1. La8RuRhIr2 (P2/m): r2SCAN volume 33 Å³/atom
2. Sr2MoO4 (Immm): r2SCAN+U shear modulus 74.8 GPa, Young's modulus 191 GPa, Poisson ratio 0.28, density 5.56 g/cm³, hydrostatic bulk modulus 141 GPa, universal anisotropy index 0.42
3. BiHfIrO6 (P-31c): r2SCAN electrons per atom (filled shells, Ir 5d) 6.4, band centre from the Fermi level (filled shells, Ir 5d) -4.50 eV, electrons per atom (filled shells, O 2p) 4.9, band centre from the Fermi level (filled shells, O 2p) -3.99 eV
4. Rb2Hg2PuTe4 (C2/m): r2SCAN+rVV10 sizes of spin moments (with spin-orbit coupling, Pu) 5.03 μB, net spin moment (with spin-orbit coupling) 5.34 μB per formula unit
5. NaBBr3 (P21/c): r2SCAN+rVV10 energy of formation -1.0 eV/atom
6. Sc6CSb2 (Fm-3m): r2SCAN site moments (Sc) 0.30 μB, site moments (C) -0.10 μB, site moments (Sb) -0.05 μB
7. MgCo2Ge2 (I4/mmm): r2SCAN mean Bader basin volume (Mg) 6.3 Å³, mean Bader basin volume (Co) 14.0 Å³, mean Bader basin volume (Ge) 19.6 Å³
8. CsTlRuBr6 (P312): r2SCAN+rVV10 energy of formation -0.8 eV/atom